## bare Mo(110) versus amorphous Si3N4 with 4.3 NH2 and 4.3 NH per nm², initial uptake of MoO2Cl2 after the inhibitor HCOOH (100 Pa; a full layer wherever it stays), precursor at 10 Pa
transition-state theory on r2SCAN+rVV10 (no better than guessing on published processes) results
remark: this method missed its lab check on sticking probabilities; first steps on ideal surfaces, not a film's selectivity; one patch of a glass that a learned potential made; the limits are for a further step that takes 1 s or no time; the slab has a lower form; this approach missed its lab check on selectivity; uptake on Si3N4 is rough
lower bound on log10(r_uptake on Mo(110) / r_uptake on Si3N4) at 250 °C: -9.3
orders of magnitude by which uptake on Mo(110) is faster than on Si3N4 at 250 °C, upper limit: 4.9

## a-In-Ga-O (cation ratio In:Ga = 1:1), O atom (bonded to 1 In and 2 Ga; 1.72 Å from the defect) at an O vacancy (charge +2; the missing O was bonded to 1 In and 2 Ga; nearest metals Ga at 1.9 Å, In at 2.5 Å, Ga at 2.7 Å, In at 3.4 Å and Ga at 3.5 Å)
DFT (r2SCAN) results
remark: not checked against measurements; a learned potential made the glass; includes a lasting rearrangement of the glass; without the cell's charged background, about 0.2 eV higher per unit of positive charge; with the core hole its sign may differ
O 1s binding energy shift in the initial-state approximation, relative to the O mean in the pristine film: 0.57 eV
defect-induced initial-state shift in the O 1s binding energy of the same atom: 0.12 eV

## adsorbed BCl3 on bare Cu(111), molecular adsorption, coverage 1.14 nm⁻²
r2SCAN+rVV10 results
remark: this method missed its lab check
adsorbate binding energy Eb (more negative = stronger binding): -0.73 eV

## amorphous InGaZnO4, Ga atom (bonded to 5 O; 3.96 Å from the defect) at an O vacancy holding one H (charge -1; as H on metal; the missing O was bonded to 1 In, 1 Ga and 1 Zn; nearest metals Ga at 1.4 Å, In at 1.7 Å, Zn at 2.2 Å, Zn at 3.3 Å and In at 3.5 Å)
DFT (r2SCAN) results
remark: such values missed their lab check; a learned potential made the glass; metals trap two of the electrons, and in HSE06 such forms are almost never as stable as charge +1
⁷¹Ga quadrupole coupling C_Q (eQV_zz/h): -9.9 MHz
EFG tensor asymmetry: 0.41

## bare Ru(0001) surface, Hf(NO3)4 adsorbed on a full inhibitor layer of acetic acid (bound by AcOH → C2H3O2* + ½ H2; 7.6 per nm²), less one molecule per cell,, 1.57 nm² of surface per supercell
transition-state theory on r2SCAN+rVV10 results
remark: not checked against measurements; the adsorbed precursor has a lower state, perhaps behind a barrier; the adsorbed precursor is ionized, so this holds only at about one per cell; with estimated vibrations
Arrhenius E_des for intact molecular desorption at 250 °C: 0.70 eV
log10 A (s⁻¹), molecular desorption, 250 °C: 17.7
lg(k_des/s⁻¹), molecular desorption, T = 150 °C: 9.3
lg(k_des/s⁻¹), molecular desorption, T = 250 °C: 10.9
lg(k_des/s⁻¹), molecular desorption, T = 350 °C: 12.0

## RuH2F⁺(g) dissociating from its rearranged geometry to RuH2(g) and F⁺(g)
ωB97M-V//ωB97X-D3(BJ) results
remark: not checked against measurements
0 K dissociation energy: 13.28 eV

## gaseous Mg(NMe2)(OH), name: (dimethylamido)(hydroxo)magnesium
binary-encounter-Bethe (BEB) theory on Hartree-Fock orbitals with an ωB97M-V threshold results
remark: not checked against measurements
50 eV total electron ionisation (EI) cross-section: 11.9 Å²
70 eV total electron ionisation (EI) cross-section: 12.6 Å²
100 eV total electron ionisation (EI) cross-section: 12.2 Å²
200 eV total electron ionisation (EI) cross-section: 9.74 Å²
500 eV total electron ionisation (EI) cross-section: 5.73 Å²
1000 eV total electron ionisation (EI) cross-section: 3.47 Å²

## anatase TiO2 co-doped with 2 La on Ti and 2 F on O sites per 8 formula units, lowest-energy configuration found, relaxed to zero stress, space group P-1, parent anatase axes with a ≤ b
PBEsol on r2SCAN+rVV10 geometries results
remark: not checked against measurements; the anatase cell is partly reconstructed
average Born effective charge of O along the a axis: -2.51 e
bb component of the Born effective charge tensor averaged over O sites: -3.10 e
mean O Born charge Z* parallel to the c axis: -2.92 e
average Born effective charge of F along the a axis: -3.56 e
bb component of the Born effective charge tensor averaged over F sites: -0.89 e
mean F Born charge Z* parallel to the c axis: -0.84 e